DFT results

When an O atom (bonded to 1 In, 1 Ga and 1 Zn; 3.77 Å from the defect) at an O vacancy with one H 2.5 Å away (charge -1; as H on metal; the missing O was bonded to 2 In, 1 Ga and 1 Zn; the metals nearest to the vacant site are In at 1.8 Å, In at 1.9 Å, Ga at 2.3 Å, Zn at 2.5 Å and Zn at 3.7 Å) in amorphous In-Ga-Zn oxide (In:Ga:Zn = 1:3:2) is calculated with HSE06 on r²SCAN geometries (remark: such values missed their lab check; a learned potential made the glass; metals trap two of the electrons, and in HSE06 such forms are almost never as stable as charge +1), the C_Q (e²qQ/h) of ¹⁷O is 5.57 MHz.